Calculated properties

At the ωB97X-D3(BJ) level, gaseous ZnMe2(NCMe)⁺ (doublet, cation of: (acetonitrile)dimethylzinc) shows a shortest center-to-ligand Zn-C distance of 1.952 Å, a center-to-ligand d_max(Zn–C) of 2.225 Å, a Zn–N separation of 1.981 Å, an angle between two Zn–C bonds of 105 degrees, a minimum bond angle θ(C–Zn–N) of 105 degrees and a θ_max(C–Zn–N) of 150 degrees.
At the rev-vdW-DF2 on r²SCAN+rVV10 geometries level, one Sn atom on free-standing monolayer GaS with one S vacancy in the upper face (remark: the same calculation in r2SCAN+rVV10 missed its lab check) shows a binding energy at the global-minimum site with respect to the free atom, positive if bound of 2.34 eV, a penetration transition-state energy vs. free atom of 0.00 eV, a ΔE_min (ref. adatom on pristine sheet) of -1.49 eV and an ETS for penetration vs. adatom on the pristine sheet of 0.86 eV.
According to DFT-r2SCAN, an added K atom in borophosphosilicate glass, 3 B + 2 P per 14 Si (charge +1, Fermi level at mid-gap, mean over cells' lowest sites) (remark: not checked against measurements; the glass is a bond-switching model) has a formation energy in the K-rich limit (bulk K reference) of -2.70 eV and a solution energy referenced to the isolated K atom of -3.54 eV.
At the RPBE//rev-vdW-DF2 level, the scission of chain-like *C6 into *CCCCC and *C on the (321) facet of Mo (chain-C6: a chain of bare carbon atoms) (remark: not checked against measurements) shows a reaction energy at infinite separation of the adsorbed species of -0.31 eV.